DFT results

Formula & Symmetry & Case & Method & Remark & Result \\
\hline
Langmuir–Hinshelwood step F* + SiH$_{4}$* → SiH$_{3}$* + HF* over silicon-terminated C49-TiSi$_{2}$(021) (a < c < b cell) & - & - & harmonic transition-state theory on optB88-vdW//rev-vdW-DF2 & the same calculation in rev-vdW-DF2 missed its lab check on barriers; a lower path, on which other bonds change too, may exist & log10 of the forward rate constant in s⁻¹ (200 °C, per site at unit coverages) -1.5; log10 of the forward rate constant in s⁻¹ (300 °C, per site at unit coverages) 1.1; log10 of the forward rate constant in s⁻¹ (400 °C, per site at unit coverages) 2.9; log10 of the backward rate constant in s⁻¹ (300 °C, per site at unit coverages) 4.7 \\
α-PdCl2(110) & - & reaction Pd* + PMe3(g) → Pd(PMe3)* at a top Pd atom (originally bonded to 4 Cl), 1.55 nm² cell & r²SCAN+rVV10 & not checked against measurements & reaction energy of the ligand's uptake -1.53 eV \\
gaseous V(OH)2 & - & name: dihydroxovanadium & ωB97M-V//ωB97X-D3(BJ) & not checked against measurements & vertical ionization energy 7.76 eV; adiabatic ionization energy 7.57 eV \\
amorphous SiO2 with 4.1 OH per nm² & - & reaction O-H* + Hf(MeCp)2Me(OMe) → O-Hf(MeCp)2(OMe)* + CH4 (Hf(MeCp)2Me(OMe) = methoxo(methyl)bis(methylcyclopentadienyl)hafnium) at a full inhibitor layer of butylphosphonic acid (bound by BuPO3H2 + OH* → PC4H10O3* + H2O; 3.4 per nm²), 1.45 nm² cell, gas at 10 Pa & transition-state theory on optB88-vdW//r²SCAN+rVV10 & not checked against measurements; from a constrained structure, not a true saddle; one patch of a glass that a learned potential made; the slab has a lower form; with estimated vibrations & log10 of the rate constant of the reaction from the adsorbed state in s⁻¹ (250 °C) -32.6 \\
gas-phase dissociation AlCl3(py) → AlCl3 + pyridine & - & py: pyridine & r²SCAN-D4//ωB97X-D3(BJ) & not checked against measurements & bond dissociation energy at 0 K 1.77 eV \\
gaseous InCl2(OMe) & - & name: dichloro(methoxo)indium & CCSD(T)//ωB97X-D3(BJ) & not checked against measurements & vertical ionization energy 10.54 eV; adiabatic ionization energy 9.71 eV; vertical electron affinity 0.84 eV; adiabatic electron affinity 2.10 eV; anion vertical detachment energy 3.36 eV \\
3C-SiC & #216 & Cl replacing C, defect charge +3, concentration 1e20 cm⁻³, carrier-phonon scattering not included & PBEsol (partly with r²SCAN force constants) + T-matrix and Boltzmann transport & the same calculation in r2SCAN missed its lab check on dopants that give free carriers; the defect's scattering is probably a little low; from a small supercell, whose images affect the defect strongly & mean phonon-defect scattering rate from the force-constant change alone (2 THz) 0.14 ns⁻¹; mean phonon-defect scattering rate from the force-constant change alone (3 THz) 0.80 ns⁻¹; mean phonon-defect scattering rate from the force-constant change alone (4 THz) 3.3 ns⁻¹; mean phonon-defect scattering rate from the force-constant change alone (6 THz) 50 ns⁻¹; mean phonon-defect scattering rate from the force-constant change alone (8 THz) 140 ns⁻¹; mean phonon-defect scattering rate from the force-constant change alone (12 THz) 81 ns⁻¹ \\
unsupported (101) nanosheet comprising 8 cationic layers of orthorhombic Pca21-HfO$_{2}$ & - & polarized along c, with OH⁻ and H⁺ bound to the positive and negative surfaces respectively, each at a coverage of 2 per 36 Å² & one-shot HSE06 on r²SCAN+rVV10 orbitals and geometries & not checked against measurements; sensitive to the arrangement of H & change in ionisation energy from the bare film (from the bulk band edge, mean of both faces) -1.39 eV \\